{"compound": "Ca3LaAs3", "space_group": "R3c, No. 161", "method": "r²SCAN+rVV10", "remark": "the crystal is unstable", "energy to give off solid As [eV per As atom]": 3.20}